DFT results

Within DFT (PBE), PbSiF6 [I-4] is found to have a net spin moment of 0.00 μ_B/atom.
γ-Si3N4 was studied in r2SCAN meta-GGA, where its net spin moment equals 0.00 μ_B/atom.